Task: estimate the r²SCAN+rVV10 result for SiO2 (001) [I-42d] covered by hexagonal YB2 (10-11).
Answer: shortest nearest-neighbour distance across the interface 1.48 angstrom

Q: What does r²SCAN+rVV10 with HSE06 band edges give for Cmme Pb2OClF(001) on P63mc BeO(10-10)?
A: The Ev(Pb2OClF) - Ev(BeO) is 1.02 eV and the Ec(Pb2OClF) - Ec(BeO) is -5.24 eV.

Q: What does r²SCAN+rVV10 with HSE06 band edges give for cubic HfO2 (110) deposited on trigonal SiO2 (10-11), coincidence cell 3?
A: The Ev(HfO2) - Ev(SiO2) is -0.0579 eV and the Ec(HfO2) - Ec(SiO2) is -2.49 eV.

Q: What does HSE06+SOC give for In0.25Ga0.75As0.5625P0.4375/Al0.1875Ga0.8125As on GaAs(001)?
A: The Ec(Al0.1875Ga0.8125As) - Ec(In0.25Ga0.75As0.5625P0.4375) is 0.109 eV, the Ev(In0.25Ga0.75As0.5625P0.4375) - Ev(Al0.1875Ga0.8125As) is -0.0456 eV, the calculated band gap Eg of In0.25Ga0.75As0.5625P0.4375 is 1.47 eV and the calculated band gap Eg of Al0.1875Ga0.8125As is 1.53 eV.

Task: estimate the r²SCAN+rVV10 result for orthorhombic BaZnOS (110) covered by monoclinic Bi2O3 (010).
Answer: separation work 0.971 J/m2, shortest nearest-neighbour distance across the interface 1.91 angstrom and interface dipole barrier -0.113 eV

Task: estimate the r2SCAN result for the Ti6Ge2C(0001) surface (P-3m1, No. 164).
Answer: surface energy γ 2.03 J/m2

Task: estimate the r²SCAN+rVV10 with HSE06 band edges result for cubic NaBr (100) deposited on cubic Si (100).
Answer: Ev(NaBr) - Ev(Si) -2.92 eV and Ec(NaBr) - Ec(Si) 1.30 eV

Q: What does HSE06 with r²SCAN's spin-orbit shift give for the 2D heterostructure ScOBr/PdS2?
A: The calculated band gap Eg of PdS2 is 2.21 eV and the calculated band gap Eg of ScOBr is 4.83 eV.